First-principles data

1. Al(CH3)3Br/Mo(321) adsorption system: rev-vdW-DF2 (remark: some starts fell apart, so it may be short-lived) shortest Br-Mo distance (adsorbate Br, surface Mo) 2.70 Å, shortest C-Mo distance (adsorbate C, surface Mo) 2.60 Å, d(Al–Br) in the adsorbate 2.71 Å, longest intra-adsorbate Al-C bond length 2.02 Å